First-principles data

α-cristobalite SiO₂(101) surface with 4.9 Si-H groups per nm², butanethiol adsorbed, 1.63 nm² surface unit cell
functional: transition-state theory on ωB97M-V//r²SCAN+rVV10
remark: not checked against measurements
log10(k_des/s⁻¹) for molecular desorption at 150 °C: 12.3